HSE run on Na3PdH5 (P4/mbm) finished: theoretical band gap = 3.42 eV
HSE run on Cd3 Cl2 O2 (P21/c) finished: theoretical band gap = 2.68 eV
r²SCAN run on Ga5 Mg1 Pd1 (P4/mmm) finished: absorption of a small sphere in water (400 to 700 nm) = 8.7 μm²/μm³, absorption of a small sphere in water (700 to 1350 nm) = 2.1 μm²/μm³
r²SCAN run on C1 Co1 Si1 Th1 (P4/nmm) finished: volume = 15.2 Å³ per atom
HSE run on Ca2 Gd1 O6 Ta1 (Pc) finished: theoretical least direct gap = 6.10 eV, theoretical band gap with spin-orbit coupling = 5.99 eV
r²SCAN run on Cs3PuO4(OH)2·3H2O (C2/c) finished: elastic constant (C11) = 45.5 GPa, elastic constant (C12) = 18.8 GPa, elastic constant (C13) = 15.4 GPa, elastic constant (C22) = 40.5 GPa, elastic constant (C23) = 17.4 GPa, elastic constant (C33) = 47.5 GPa
r²SCAN run on Y2Ni3PtIn2 (P3m1) finished: colour CIELAB (L*) = 78, colour CIELAB (a*) = -2, colour CIELAB (b*) = 7, colour CIELAB (C*) = 7
r²SCAN run on Ca1 La4 N4 (I4/m) finished: site moments (Ca) = 0.05 μB
r²SCAN run on Cu1 Ir2 La2 (C2/c) finished: interband ε2 (0.5 eV) = 40, interband ε2 (0.75 eV) = 36, interband ε2 (1 eV) = 29, interband ε2 (1.25 eV) = 27, interband ε2 (1.5 eV) = 27, interband ε2 (2 eV) = 22
r²SCAN run on B6 Dy2 Ni3 (Cmmm) finished: states at the Fermi level per eV per atom of its element (Dy 5d) = 0.42, states at the Fermi level per eV per atom of its element (Ni 3d) = 0.48, states at the Fermi level per eV per atom of its element (B 2p) = 0.17
r²SCAN run on Pd2 Ta3 (I4/mmm) finished: mean interband ε2 from 800 to 2500 nm = 34
r²SCAN run on F1 Hf1 O4 V1 (C2/m) finished: electron density of states mass = 1.9 m_e, effective density of conduction states at 300 K = 6.7e+19 per cm³, distance to the next conduction band = 0.19 eV, hole mass = 8.6 m_e, hole density of states mass = 15 m_e, effective density of valence states at 300 K = 1.4e+21 per cm³
r2SCAN+U run on F4 Pu1 Tl1 (P4/mmm) finished: nearest neighbours (Pu–F) = 2.40 Å, nearest neighbours (Tl–F) = 2.83 Å
r²SCAN run on YPt2Si2 (P4/nmm) finished: volume = 17.1 Å³ per atom
r2SCAN+U run on Mn2 O24 P6 Sn1 V3 (P1) finished: field gradient Vzz (Sn) = -1.06 ×10²¹ V/m², field gradient's asymmetry (Sn) = 0.61
r²SCAN run on N1 Rh1 Ti3 (Pm-3m) finished: wavelength (dip in reflectance) = 460 nm, reflectance (dip in reflectance) = 46 %
r²SCAN run on As1 Dy1 Se1 (Pnma) (remark: metallic, and in good metals electrons carry most of the heat) finished: bulk over shear modulus = 1.50, longitudinal sound speed = 4.42 km/s, transverse sound speed = 2.63 km/s, mean sound speed = 2.91 km/s, Debye temperature = 308 K, minimum lattice thermal conductivity = 0.68 W/(m K)
r²SCAN run on Cr1 Mn1 Ni2 (I4/mmm) finished: plasma frequency = 2.85 eV, rms Fermi velocity = 2.27 ×10⁵ m/s, resistivity times mean free path = 20.1 ×10⁻¹⁶ Ω m², lowest plasma frequency = 1.53 eV, highest plasma frequency = 3.32 eV, resistivity times mean free path along best axis = 15.8 ×10⁻¹⁶ Ω m²
r²SCAN run on Y2BiO5 (P21/c) finished: nearest neighbours (Bi–O) = 2.08 Å, nearest neighbours (Y–O) = 2.17 Å
r²SCAN run on Ir1 Sc1 Zn1 Zr1 (F-43m) finished: energy of formation = -0.70 eV per atom
r2SCAN+rVV10 run on La6 S3 Sb2 Si1 (C2/m) finished: colour CIELAB (L*) = 62, colour CIELAB (a*) = -1, colour CIELAB (b*) = -3, colour CIELAB (C*) = 3
r²SCAN run on Ti8C2N (C2/m) finished: states at the Fermi level per eV per atom of its element (Ti 3d) = 0.78, states at the Fermi level per eV per atom of its element (C 2p) = 0.094, states at the Fermi level per eV per atom of its element (N 2p) = 0.044
r²SCAN run on Ca1 Cu1 S3 Y1 (Pnma) finished: volume = 21.3 Å³ per atom
r²SCAN run on Al1 Au4 Mg1 Sc2 (R-3m) finished: mean Bader basin volume (Sc) = 10.5 Å³, mean Bader basin volume (Mg) = 5.9 Å³, mean Bader basin volume (Au) = 26.8 Å³, mean Bader basin volume (Al) = 10.0 Å³